Simulation summary

N-terminated diamond (001) covered by Pd | r2SCAN | specific interfacial energy 4.32 J m⁻²
AlN (000-1) covered by RuZn3 | r2SCAN | specific interfacial energy 1.66 J m⁻²